| crystal | symmetry | system | method | remark | result | observed |
|---|---|---|---|---|---|---|
| NaZnAs | P4/nmm | type: half-Heusler | the RPA on a second structure type (on r²SCAN's orbitals) | - | relative total energy of the half-Heusler polymorph in the random-phase approximation 150 meV/atom | - |
| NiS2 | Pbca | no spin | r²SCAN+rVV10 | - | heat of formation -0.36 eV/atom | NiS2 (Pa-3): formation enthalpy = -34 kcal/mol (298 K) |
| copper oxide (Cu3O4) | No. 2 | - | r²SCAN | - | mass per unit volume 5.28 g/cc; decomposition energy (negative if stable) 69 meV/atom; crystal binding energy relative to isolated atoms 3.89 eV/atom; density of states at the Fermi level 0.21 per eV per atom | - |
| LuTiO3 | Cc | - | r²SCAN+U | - | mass per unit volume 7.36 g/cc; decomposition energy (negative if stable) 21 meV/atom | - |
| Y-Co compound Y2Co3 | No. 64 | - | r²SCAN | - | net magnetic moment μ 0.00 μB per atom | - |
| iron gold silicide (FeAuSi2) | No. 123 | - | r²SCAN | - | heat of formation 0.23 eV/atom | - |
| manganese chromium nitride (MnCrN2) | No. 123 | - | r²SCAN | - | site magnetic moment (max.) 3.33 μ_B; μ_0M 0.00 T; modulus of the electron spin polarization P(E_F) 0.00 %; FM stabilisation energy against the most favourable competing order -132.8 meV per magnetic atom | - |
| Mn3Ir25 | R3 | - | r²SCAN | the magnetic order is undecided | net magnetic moment μ 0.10 μB per atom | - |
| zinc tin antimonide (Zn2SnSb2) | No. 12 | (40-1) surface | r²SCAN+rVV10 | - | work function 4.66 eV | - |
| HfWO4 | P21/c | no spin | r²SCAN | - | calculated E_gap 0.00 eV | - |
| palladium telluride (Pd5Te3) | No. 4 | - | r²SCAN+rVV10 | - | heat of formation -0.36 eV/atom | - |
| lithium beryllium aluminum oxide (LiBeAlO3) | No. 160 | - | r²SCAN | - | mass per unit volume 3.29 g/cc; decomposition energy (negative if stable) 27 meV/atom; crystal binding energy relative to isolated atoms 5.86 eV/atom | - |
| Au-Ga-Al compound Au3Ga4Al2 | No. 71 | (031) surface | r²SCAN | - | work function 4.44 eV | - |
| ruthenium vanadium oxide (Ru2VO6) | No. 136 | - | r²SCAN+U | the magnetic order is undecided | site magnetic moment (max.) 0.93 μ_B; μ_0M 0.13 T; modulus of the electron spin polarization P(E_F) 69 %; FM stabilisation energy against the most favourable competing order -97.4 meV per magnetic atom | - |
| Au5S4Sb | No. 8 | - | r²SCAN+rVV10 | - | calculated E_gap 1.18 eV | - |
| Ti-Ta-Mn compound TiTaMn2 | No. 225 | - | r²SCAN | - | net magnetic moment μ 0.15 μB per atom | - |
| Cr-Al compound CrAl3 | No. 139 | - | r²SCAN | - | calculated E_gap 0.00 eV | - |
| ruthenium rhenium oxide (RuReO4) | No. 30 | - | r²SCAN | - | cell volume per atom 10.3 Å^3/atom | - |
| GaMn6Nb6Si4Zn (11-1) surface | No. 12 | - | r²SCAN | - | surface formation energy 2.24 J/m2 | - |
| ZrAl3-type Pd3Tl | No. 139 | - | r²SCAN | - | mass per unit volume 13.15 g/cc; decomposition energy (negative if stable) -30 meV/atom; crystal binding energy relative to isolated atoms 3.84 eV/atom; density of states at the Fermi level 0.20 per eV per atom | - |
| Er2Y2Fe2NiCuC4 | P-4m2 | - | r²SCAN | - | cell volume per atom 15.3 Å^3/atom | - |
| manganese zinc antimonide (Mn2ZnSb2) | No. 38 | - | r²SCAN | - | energy by which the lowest altermagnetic ordering is favored over its best non-AM competitor -92.0 meV per magnetic atom | - |
| titanium oxide (TiO2) | No. 62 | - | r²SCAN | - | bulk modulus 24 GPa | TiO2 (rutile, P42/mnm): bulk modulus = 210 GPa (298 K) |
| copper molybdenum oxide (CuMoO4) | No. 63 | - | r²SCAN | - | site magnetic moment (max.) 0.70 μ_B; μ_0M 0.00 T; FM stabilisation energy against the most favourable competing order -4 meV per magnetic atom | - |
| diamond-cubic Ge (100) surface | - | - | r²SCAN | - | surface formation energy 1.10 J/m2 | Ge (Fd-3m): surface energy = 1.06 J/m² ({111} implied) |
| zirconium tin fluoride (ZrSnF8) | No. 84 | - | r²SCAN | - | mass loss as F2 in the first decomposition step 5.2 % | - |
| lanthanum niobium oxide (LaNb2O6) | No. 62 | - | r²SCAN | - | cell volume per atom 13.1 Å^3/atom | - |
| orthorhombic BCr | - | - | r²SCAN | - | modulus of elasticity in shear 240 GPa; modulus of elasticity 562 GPa | - |
| ordered In0.5Al0.5Te | No. 156 | - | HSE | - | calculated E_gap 0.80 eV | - |
| potassium tin telluride (K2SnTe5) | No. 140 | (100) surface | r²SCAN | - | ionization energy 5.07 eV | - |
| tantalum manganese nickel antimonide (TaMn7Ni8Sb8) | No. 216 | - | r²SCAN | - | site magnetic moment (max.) 3.96 μ_B; μ_0M 0.85 T; modulus of the electron spin polarization P(E_F) 92 %; FM stabilisation energy against the most favourable competing order 55 meV per magnetic atom | - |
| copper silicide (Cu5Si3) | No. 140 | - | r²SCAN | - | heat of formation 0.19 eV/atom | - |